Computed values

PBEsol ΔSCF on r2SCAN+rVV10 geometries gives an N atom (in C8H24N4Ta; bonded to 2 C and Ta; N-C 1.46 Å, N-Ta 1.99 Å) of the adsorbed product of the step Ta(NMe2)5 → Ta(NMe2)4* + NMe2* on bare monoclinic HfO2(-111) (coverage 0.76 per nm²) (remark: its lab check passed, but had no case like this; the product may have lower forms) a N 1s core ionization energy (relative to the vacuum level of the surface with no adsorbate, calibrated using one experimental peak) of 403.95 eV. HSE06 ΔSCF on r2SCAN+rVV10 geometries gives an N atom (in C12H31GaN3; bonded to 2 C and Ga) of reacted Ga(NEt2)3 (turned into C12H31GaN3 (with H from the slab, on O)) on (101)-oriented α-cristobalite SiO2 with a single-silanol surface concentration of 4.9 × 10¹⁴ cm⁻² (adsorbed at a surface density of 0.61 × 10¹⁴ per cm²) (remark: its lab check passed, but had no case like this; other products may be lower) a N 1s core ionization energy (relative to the vacuum level of the surface with no adsorbate, calibrated using one experimental peak) of 403.14 eV.